Within r²SCAN+rVV10, cubic rocksalt (B1) AlN with magnesium and titanium substituting 12.5% and 12.5% of the cations, respectively (zero external stress, random alloy modelled by one Al36Mg6Ti6N48 SQS) is found to have an effective coordination number (ECN) of Al of 5.9, an average bond distance of Al to its bonded neighbors of 2.033 angstrom, an effective coordination number (ECN) of Ti of 5.9, an average bond distance of Ti to its bonded neighbors of 2.050 angstrom, an effective coordination number (ECN) of Mg of 6.0 and an average bond distance of Mg to its bonded neighbors of 2.115 angstrom.
HF-induced Ge–H bond rupture in GeH3-H in aqueous media (3 additional explicit water molecules, 1 M etchant, direct pathway without adduct formation) was studied in r²SCAN-D4/SMD//B3LYP-D4 (remark: this method missed its lab check), where its reactant-complex free energy at 25 °C, referenced to the free reactants equals 24.7 kJ mol⁻¹, its Gibbs free energy of activation for Ge–F bond formation, Ge–H bond cleavage and 4 H transfers at 25 °C relative to the separated reactants equals 125.4 kJ mol⁻¹ and its ΔG(separated reactants → product complex) at 25 °C equals 20.2 kJ mol⁻¹.